{"formula": "Bi2IrVTe6", "sg": "Pm", "xc": "r2SCAN+rVV10", "atomic volume [Å3/atom]": 30.6}
{"formula": "Ta2OsIr", "sg": "P4/mmm, tetragonal", "xc": "DFT-PBEsol", "magnetic moment [μ_B/atom]": 0.00}
{"formula": "calcium dicarbide", "sg": "C2/m, monoclinic", "xc": "DFT-r2SCAN", "shear modulus μ [GPa]": 35, "modulus of elasticity in tension [GPa]": 91}
{"formula": "Fe5SiB2", "sg": "I4/mcm", "xc": "DFT-PBEsol", "heat of formation [eV/atom]": -0.40}
{"formula": "Cr4CH3", "sg": "Pm-3m, cubic", "xc": "DFT-r2SCAN", "magnetic moment [μ_B/atom]": 0.04}
{"formula": "GeS3", "sg": "P212121", "xc": "DFT-r2SCAN", "heat of formation [eV/atom]": -0.23}
{"formula": "La4Sn2O", "sg": "I4/mmm, tetragonal", "xc": "DFT-r2SCAN", "magnetic moment [μ_B/atom]": 0.21}
{"formula": "CoGaTaS5", "sg": "P21/m", "xc": "r2SCAN+rVV10", "heat of formation [eV/atom]": -0.85}
{"formula": "Mo2Mn3Si", "sg": "P6_3/mmc, hexagonal", "xc": "DFT-PBEsol", "heat of formation [eV/atom]": -0.25}
{"formula": "Cu2MgMn3O8", "sg": "P4_332, cubic", "xc": "r2SCAN+U", "shear modulus μ [GPa]": 68, "modulus of elasticity in tension [GPa]": 179}
{"formula": "VB2O4", "sg": "P2_1, monoclinic", "case": "start: r²SCAN", "xc": "DFT (r2SCAN)", "band gap of the r2SCAN starting point for G0W0 [eV]": 2.41}
{"formula": "Sn2RuSe6", "sg": "C2/m, monoclinic", "xc": "r2SCAN+rVV10", "heat of formation [eV/atom]": -0.42}